Calculated properties

With HSE03, we obtain for the (100) face of GdCu$_{2}$Ge$_{2}$ (gadolinium copper germanide) (I4/mmm, No. 139) (8.1 Å film) a calculated energy band gap of 0.00 eV. With PBEsol, we obtain for a (101) slab of PtGaSi (platinum gallium silicide) (about 10 Å thick (on the ordered crystal's own axes), with In for the outermost Ga) a calculated energy band gap of 0.00 eV. Calculations on Sc5BiSb3Te (Cm) with r2SCAN yield a calculated energy band gap of 0.00 eV. Calculations on RuAgCsBr$_{3}$Cl$_{3}$ (P1, No. 1) with PBEsol+DMFT yield a calculated energy band gap of 0.00 eV. With HSE06, we obtain for the (100) face of Cd$_{3}$Hg$_{2}$Te$_{5}$ (cadmium mercury telluride) (Imm2, No. 44) (9.2 Å film) a calculated energy band gap of 1.75 eV. Calculations on a freestanding sheet of AsSBr (P2$_{1}$/m, No. 11) (1 layer) with r2SCAN+D3(BJ)-ATM yield a calculated energy band gap of 1.75 eV. In experiments on bulk AsSBr (phase not stated), the optical gap is 2.67 eV (absorption edge). With GW (G0W0 from PBEsol), we obtain for the (100) face of HgCsBrI$_{2}$ (P2$_{1}$/m, No. 11) (7.8 Å film) a calculated energy band gap of 4.98 eV. Calculations on the (100) surface of Ag7In3 (C2/m) (7.3 Å film) with HSE06 yield a calculated energy band gap of 0.00 eV. With r2SCAN, we obtain for the (101) face of CaLa$_{2}$Cu$_{2}$O$_{6}$ (calcium lanthanum copper oxide) (I4/mmm, No. 139) (11.1 Å film) a calculated energy band gap of 0.00 eV. With vdW-DF2, we obtain for the (100) face of HfMoGe (hafnium molybdenum germanide) (Pnma, No. 62) (10.4 Å film) a calculated energy band gap of 0.00 eV. With LDA, we obtain for WMoGe4 (P4/mmm) a calculated energy band gap of 0.00 eV. Calculations on the (100) face of SrPd$_{2}$Sb (strontium palladium antimonide) (Pnma, No. 62) (11.6 Å film) with HSE06 yield a calculated energy band gap of 0.00 eV.